{"compound": "Ta2AlC (tantalum aluminum carbide)", "space_group": "P63/mmc", "system": "F interstitial, most stable site, F next to 3 Al and 2 Ta", "method": "DFT (r2SCAN)", "shortest F-Al distance [Å]": 2.14, "shortest F-Ta distance [Å]": 2.27, "distance of F from the nearest ideal Al site [Å]": 1.78}